Simulation summary

compound, case, functional, remark, result
HF2⁻-mediated Mo–O bond scission in the MoO3 model cluster MoO2(OH)-OMoO2OH in water, "6 additional explicit waters, etchant concentration 1 mol L⁻¹, via initial coordination of the entering ligand to the metal, not the lowest route located", r2SCAN-D4/SMD//B3LYP-D4, "this method missed its lab check; the metal has fewer neighbors than in many solids, so may react far more easily than its film; the metal may hold too few waters; ωB97M-V's barriers on metals are below measured ones; forms with a further bridge, which can be much lower, were left out", maximum Gibbs energy rise from the reactants or any minimum to a later transition state at 25 °C 38.5 kJ mol⁻¹
Si etch reaction in which HF2⁻(aq) accompanied by NH4⁺(aq) cleaves the Si-Si bond of the model cluster SiH2(OH)-SiH3, "3 extra explicit H2O, [preassociated etchant] = 1 M, associative alternative to the lowest-energy path found", ωB97M-V/C-PCM//B3LYP-D4, this method missed its lab check, maximum Gibbs energy rise from the reactants or any minimum to a later transition state at 25 °C 77.9 kJ mol⁻¹
the aqueous cleavage of the Si-B bond of SiF3-BH3⁻ (a cluster model of boron-doped silicon) by HF, "3 further explicit waters, etchant at 1 mol/L, associative path", r2SCAN-D4/SMD//B3LYP-D4, this method missed its lab check, maximum Gibbs energy rise from the reactants or any minimum to a later transition state at 25 °C 108.9 kJ mol⁻¹; lg(k/s⁻¹) per bond from Eyring theory at 25 °C and c(etchant) = 1 mol/L -6.3
Si–C bond cleavage by H3PO4 in the low-k organosilicate cluster model Si(OSiH3)(OH)2-CH3 in aqueous solution, "adduct-free direct pathway, 1 M etchant, 3 added explicit waters", r2SCAN-D4/SMD//B3LYP-D4, this method missed its lab check; a lower path may exist, maximum Gibbs energy rise from the reactants or any minimum to a later transition state at 25 °C 164.6 kJ mol⁻¹; lg(k/s⁻¹) per bond from Eyring theory at 25 °C and c(etchant) = 1 mol/L -16.0
the aqueous cleavage of the Si-Si bond of SiH3-SiH3 (a cluster model of silicon) by HF2⁻, "2 further explicit waters, etchant at 1 mol/L, an alternative to the lowest path found, associative path", DLPNO-CCSD(T)/CBS//B3LYP-D4 plus ωB97M-V/SMD solvation, this method missed its lab check, maximum Gibbs energy rise from the reactants or any minimum to a later transition state at 25 °C 105.9 kJ mol⁻¹
Ga-N bond-breaking step in wet etching of GaN (modeled by the GaF2(H2O)-NHGa(OH)2(H2O) cluster) by liquid water, "hydrolyzed in pure water, 3 more waters included explicitly", PBE0-D3(BJ)/SMD//B3LYP-D4, "this method missed its lab check; the metal has fewer neighbors than in many solids, so may react far more easily than its film; the metal may hold too few waters; ωB97M-V's barriers on metals are below measured ones; forms with a further bridge, which can be much lower, were left out", maximum Gibbs energy rise from the reactants or any minimum to a later transition state at 25 °C 54.7 kJ mol⁻¹; common logarithm of the transition-state theory (TST) rate per bond per second in pure water at 25 °C 3.2
splitting of the silicon model compound Si(SiH3)3-SiH3 at the Si-Si bond by the OH⁻ anion in water, "with 3 extra explicit water molecules and 1 M etchant, via an associative route", r2SCAN-D4/SMD//B3LYP-D4, this method missed its lab check, maximum Gibbs energy rise from the reactants or any minimum to a later transition state at 25 °C 54.1 kJ mol⁻¹; lg(k/s⁻¹) per bond from Eyring theory at 25 °C and c(etchant) = 1 mol/L 3.3
"solution-phase oxidation by HO2⁻ of the Ge–Si linkage in Ge(OH)3–SiH3 (a cluster mimicking SiGe, with water as solvent)", "with 3 extra water molecules treated explicitly, 1 mol L⁻¹ etchant, oxidation via a multistep mechanism", ωB97M-V/C-PCM//B3LYP-D4, this method missed its lab check; ωB97M-V's barriers for Ge and SiGe are far above those from measured etch rates, "overall free-energy barrier ΔG‡ (25 °C, largest climb from the reactants or any earlier minimum, even an off-pathway one) 83.7 kJ mol⁻¹; lg(k/s⁻¹) per bond from Eyring theory at 25 °C and c(etchant) = 1 mol/L -1.9"
"aqueous-phase HF2⁻-induced Zn–O cleavage of Zn(OH)(H2O)2–OSn(OH)3 (a cluster representing an oxide of In, Ga, Zn or Sn, such as IGZO or ITO)", "3 additional explicit waters, etchant concentration 1 mol L⁻¹, via initial coordination of the entering ligand to the metal, not the lowest route located", PBE0-D3(BJ)/SMD//B3LYP-D4, "this method missed its lab check; the metal has fewer neighbors than in many solids, so may react far more easily than its film; the metal may hold too few waters; ωB97M-V's barriers on metals are below measured ones; forms with a further bridge, which can be much lower, were left out", maximum Gibbs energy rise from the reactants or any minimum to a later transition state at 25 °C 45.9 kJ mol⁻¹
"aqueous reaction of [BF3-F]⁻ with H2O, aided by HF, that breaks the B–F bond", "adduct-free direct pathway, 1 M etchant, 3 added explicit waters", ωB97M-V/C-PCM//B3LYP-D4, this method missed its lab check, maximum Gibbs energy rise from the reactants or any minimum to a later transition state at 25 °C 139.8 kJ mol⁻¹; lg(k/s⁻¹) per bond from Eyring theory at 25 °C and c(etchant) = 1 mol/L -11.7
"cleavage of the Ti–N bond in Ti(OH)3-NHTi(OH)3 by HO2⁻ in aqueous solution, the O-O bond of the attacking HO2⁻ staying whole, Ti(OH)3-NHTi(OH)3 modelling oxidized Ti nitride surfaces", "explicit solvation by 3 further H2O, 1 mol dm⁻³ etchant, mechanism in which the metal first coordinates the new ligand", ωB97M-V/C-PCM//B3LYP-D4, "this method missed its lab check; the metal has fewer neighbors than in many solids, so may react far more easily than its film; the metal may hold too few waters; ωB97M-V's barriers on metals are below measured ones; forms with a further bridge, which can be much lower, were left out", maximum Gibbs energy rise from the reactants or any minimum to a later transition state at 25 °C 15.5 kJ mol⁻¹; lg(k/s⁻¹) per bond from Eyring theory at 25 °C and c(etchant) = 1 mol/L 10.1
aqueous cleavage of the Ge-Ge bond of GeH(OH)2-GeH3 (a cluster model of germanium) by HF with H3O⁺, "3 extra explicit H2O, [preassociated etchant] = 1 M, associative alternative to the lowest-energy path found", LC-ωPBE-D3(BJ)/SMD//B3LYP-D4, this method missed its lab check; ωB97M-V's barriers for Ge and SiGe are far above those from measured etch rates, maximum Gibbs energy rise from the reactants or any minimum to a later transition state at 25 °C 179.7 kJ mol⁻¹
the aqueous cleavage of the Al-As bond of Al(OH)2(H2O)-AsH2 (a cluster model of AlAs) by water, "3 further explicit waters, in pure water, hydrolysis", ωB97M-V/SMD//B3LYP-D4, "this method missed its lab check; the metal has fewer neighbors than in many solids, so may react far more easily than its film; the metal may hold too few waters; ωB97M-V's barriers on metals are below measured ones", maximum Gibbs energy rise from the reactants or any minimum to a later transition state at 25 °C 36.7 kJ mol⁻¹; common logarithm of the transition-state theory (TST) rate per bond per second in pure water at 25 °C 6.4
aqueous-phase Si–O bond cleavage by H2O in a Si(CH3)(OH)2-OSiH3 cluster model of low-k organosilicate glass, "model with 6 extra explicit waters, reacting associatively in pure water", ωB97M-V/SMD//B3LYP-D4, this method missed its lab check, maximum Gibbs energy rise from the reactants or any minimum to a later transition state at 25 °C 103.7 kJ mol⁻¹; common logarithm of the transition-state theory (TST) rate per bond per second in pure water at 25 °C -5.4
the aqueous oxidation of the Si-Si bond of Si(OH)3-Si(SiH3)3 (a cluster model of silicon) by peracetic acid, "3 further explicit waters, etchant at 1 mol/L, multistep oxidation", ωB97M-V/C-PCM//B3LYP-D4, this method missed its lab check, maximum Gibbs energy rise from the reactants or any minimum to a later transition state at 25 °C 80.2 kJ mol⁻¹; lg(k/s⁻¹) per bond from Eyring theory at 25 °C and c(etchant) = 1 mol/L -1.3
the aqueous cleavage of the Si-O bond of Si(OH)2F-OSi(OH)3 (a cluster model of SiO2) by acid hydrolysis with H3O⁺, "4 further explicit waters, etchant at 1 mol/L, associative path", LC-ωPBE-D3(BJ)/SMD//B3LYP-D4, "this method missed its lab check; probably too high, as the hydronium must stay beside the bond", maximum Gibbs energy rise from the reactants or any minimum to a later transition state at 25 °C 67.7 kJ mol⁻¹; lg(k/s⁻¹) per bond from Eyring theory at 25 °C and c(etchant) = 1 mol/L 0.9
the aqueous cleavage of the Si-Si bond of Si(SiH3)2F-SiH3 (a cluster model of silicon) by acid hydrolysis with H3O⁺, "3 further explicit waters, etchant at 1 mol/L, a second alternative to the lowest path found, associative path", ωB97M-V/C-PCM//B3LYP-D4, "this method missed its lab check; probably too high, as the hydronium must stay beside the bond", maximum Gibbs energy rise from the reactants or any minimum to a later transition state at 25 °C 201.0 kJ mol⁻¹
the aqueous cleavage of the Si-Sb bond of SiH2(OH)-SbH2 (a cluster model of antimony-doped silicon) by NH2O⁻, "3 further explicit waters, etchant at 1 mol/L, associative path", LC-ωPBE-D3(BJ)/SMD//B3LYP-D4, this method missed its lab check, maximum Gibbs energy rise from the reactants or any minimum to a later transition state at 25 °C 37.4 kJ mol⁻¹; lg(k/s⁻¹) per bond from Eyring theory at 25 °C and c(etchant) = 1 mol/L 6.2
Si–Si bond rupture on H₂O attack in aqueous medium (silicon represented by the cluster Si(SiH3)(OH)2–SiH3), "model with 6 extra explicit waters, reacting associatively in pure water", ωB97M-V/SMD//B3LYP-D4, this method missed its lab check, maximum Gibbs energy rise from the reactants or any minimum to a later transition state at 25 °C 83.0 kJ mol⁻¹; common logarithm of the transition-state theory (TST) rate per bond per second in pure water at 25 °C -1.7
the aqueous oxidation of the Si-Si bond of SiF3-SiH2OH (a cluster model of silicon) by HO2⁻, "3 further explicit waters, etchant at 1 mol/L, an alternative to the lowest path found, multistep oxidation", DLPNO-CCSD(T)/CBS//B3LYP-D4 plus ωB97M-V/SMD solvation, this method missed its lab check, maximum Gibbs energy rise from the reactants or any minimum to a later transition state at 25 °C 70.4 kJ mol⁻¹
aqueous reaction of HF with B(OH)2-OSi(OH)3 (a model cluster for borosilicate glass) that breaks the B–O bond, "with 4 extra explicit water molecules and 1 M etchant, via an associative route", ωB97M-V/C-PCM//B3LYP-D4, this method missed its lab check, maximum Gibbs energy rise from the reactants or any minimum to a later transition state at 25 °C 56.7 kJ mol⁻¹; lg(k/s⁻¹) per bond from Eyring theory at 25 °C and c(etchant) = 1 mol/L 2.9
hydrolysis of the Ge–O bond of Ge(OH)3-OSiH3 (a cluster model of SiGe oxide) in aqueous solution, "model with 2 extra explicit waters, reacting associatively in pure water", ωB97M-V/SMD//B3LYP-D4, this method missed its lab check, maximum Gibbs energy rise from the reactants or any minimum to a later transition state at 25 °C 62.4 kJ mol⁻¹; common logarithm of the transition-state theory (TST) rate per bond per second in pure water at 25 °C 1.9
the aqueous cleavage of the Sn-O bond of Sn(OH)3-OSn(OH)3 (a cluster model of SnO2) by H3PO4, "4 further explicit waters, etchant at 1 mol/L, a path on which the metal first binds the new group", PBE0-D3(BJ)/SMD//B3LYP-D4, "this method missed its lab check; rough, as its top isn't a saddle; the metal has fewer neighbors than in many solids, so may react far more easily than its film; the metal may hold too few waters; ωB97M-V's barriers on metals are below measured ones; forms with a further bridge, which can be much lower, were left out", maximum Gibbs energy rise from the reactants or any minimum to a later transition state at 25 °C 36.9 kJ mol⁻¹; lg(k/s⁻¹) per bond from Eyring theory at 25 °C and c(etchant) = 1 mol/L 6.3
"aqueous H2O2 oxidation, with HCl participating, of the Si–Ge bond in a cluster mimicking SiGe (Si(GeH3)2(OH)-GeH3)", "3 extra explicit H2O, preassociated etchant at 1 mol/L, multistep oxidation", r2SCAN-D4/SMD//B3LYP-D4, this method missed its lab check; a structure keeps a stray imaginary mode; ωB97M-V's barriers for Ge and SiGe are far above those from measured etch rates, maximum Gibbs energy rise from the reactants or any minimum to a later transition state at 25 °C 77.8 kJ mol⁻¹; lg(k/s⁻¹) per bond from Eyring theory at 25 °C and c(preassociated etchant) = 1 mol/L -0.8
aqueous Si-O scission with H3PO4 as the etching species (SiF3-OSiH3 cluster for SiO2), "no extra explicit waters, [etchant] = 1 mol/L, by an associative mechanism", LC-ωPBE-D3(BJ)/SMD//B3LYP-D4, this method missed its lab check, maximum Gibbs energy rise from the reactants or any minimum to a later transition state at 25 °C 58.3 kJ mol⁻¹; lg(k/s⁻¹) per bond from Eyring theory at 25 °C and c(etchant) = 1 mol/L 2.6
aqueous Si-O scission with H3PO4 as the etching species (Si(OH)F2-OSiH3 cluster for SiO2), "with 4 extra explicit water molecules and 1 M etchant, via an associative route", LC-ωPBE-D3(BJ)/SMD//B3LYP-D4, this method missed its lab check, maximum Gibbs energy rise from the reactants or any minimum to a later transition state at 25 °C 50.7 kJ mol⁻¹; lg(k/s⁻¹) per bond from Eyring theory at 25 °C and c(etchant) = 1 mol/L 3.9
acid hydrolysis of the Si–Si bond in the silicon cluster model SiHF2-SiH3 by H3O⁺ in aqueous solution, "with 3 extra explicit water molecules and 1 M etchant, via an associative route", r2SCAN-D4/SMD//B3LYP-D4, "this method missed its lab check; probably too high, as the hydronium must stay beside the bond", maximum Gibbs energy rise from the reactants or any minimum to a later transition state at 25 °C 139.9 kJ mol⁻¹; lg(k/s⁻¹) per bond from Eyring theory at 25 °C and c(etchant) = 1 mol/L -11.7
the aqueous cleavage of the Al-N bond of Al(NH2)2(NH3)-NHAl(NH2)2(NH3) (a cluster model of AlN) by HF, "3 further explicit waters, etchant at 1 mol/L, a path on which the metal first binds the new group", LC-ωPBE-D3(BJ)/SMD//B3LYP-D4, "this method missed its lab check; the metal has fewer neighbors than in many solids, so may react far more easily than its film; the metal may hold too few waters; ωB97M-V's barriers on metals are below measured ones; forms with a further bridge, which can be much lower, were left out", maximum Gibbs energy rise from the reactants or any minimum to a later transition state at 25 °C 49.8 kJ mol⁻¹; lg(k/s⁻¹) per bond from Eyring theory at 25 °C and c(etchant) = 1 mol/L 4.1
"aqueous Si–O hydrolysis (cluster: Si(OH)3-OSi(OH)2F, model for: SiO2, reagent: H2O, assisting species: H3PO4)", "microsolvated by 3 extra waters, 1 mol/L etchant, associative route, not the most favorable path found", r2SCAN-D4/SMD//B3LYP-D4, this method missed its lab check, maximum Gibbs energy rise from the reactants or any minimum to a later transition state at 25 °C 64.9 kJ mol⁻¹
NH3-mediated water attack that cleaves the Si–O bond of Si(CH3)2(OH)-OSiH3 (a molecular model of a low-κ organosilicate) in aqueous solution, "with 3 extra explicit water molecules and 1 M etchant, via an associative route", PBE0-D3(BJ)/SMD//B3LYP-D4, this method missed its lab check, maximum Gibbs energy rise from the reactants or any minimum to a later transition state at 25 °C 80.7 kJ mol⁻¹; lg(k/s⁻¹) per bond from Eyring theory at 25 °C and c(etchant) = 1 mol/L -1.4
the aqueous cleavage of the Zr-O bond of Zr(OH)3-OZr(OH)3 (a cluster model of ZrO2) by OH⁻, "3 further explicit waters, etchant at 1 mol/L, hydrolysis", PBE0-D3(BJ)/SMD//B3LYP-D4, "this method missed its lab check; the metal has fewer neighbors than in many solids, so may react far more easily than its film; the metal may hold too few waters; ωB97M-V's barriers on metals are below measured ones; forms with a further bridge, which can be much lower, were left out", maximum Gibbs energy rise from the reactants or any minimum to a later transition state at 25 °C 40.9 kJ mol⁻¹; lg(k/s⁻¹) per bond from Eyring theory at 25 °C and c(etchant) = 1 mol/L 5.6
"aqueous H2O2 oxidation, with HF participating, of the Si–Ge bond in a cluster mimicking SiGe (SiH(GeH3)2-GeH3)", "3 extra explicit H2O, preassociated etchant at 1 mol/L, multistep oxidation", LC-ωPBE-D3(BJ)/SMD//B3LYP-D4, this method missed its lab check; ωB97M-V's barriers for Ge and SiGe are far above those from measured etch rates, maximum Gibbs energy rise from the reactants or any minimum to a later transition state at 25 °C 159.1 kJ mol⁻¹; lg(k/s⁻¹) per bond from Eyring theory at 25 °C and c(preassociated etchant) = 1 mol/L -15.1